According to DFT-r2SCAN, Li<sub>2</sub>Mn<sub>2</sub>GaTe<sub>5</sub> [C2, no. 5] has a largest atomic magnetic moment of 4.26 Bohr magnetons, a magnetization of 0.34 T, a magnitude of the spin polarization at the Fermi level of 100 % and a lowest energy among non-FM spin configurations, referenced to FM of 30 meV per magnetic atom.